rev-vdW-DF2//r2SCAN+rVV10 run on amorphous HfO2 with 6.7 OH per nm², reaction [C6H13S]* + Hf(NMe2)4 → NMe2* + [C6H13S]Hf(NMe2)3 (Hf(NMe2)4 = tetrakis(dimethylamido)hafnium) at a full inhibitor layer of hexanethiol (bound by HexSH + OH* → C6H13S* + H2O; 4.2 per nm²), 1.19 nm² cell (remark: not checked against measurements; one patch of a glass that a learned potential made; the separated products may be too high) finished: reaction energy to the fully separated products, referenced to the separated reactants = 1.77 eV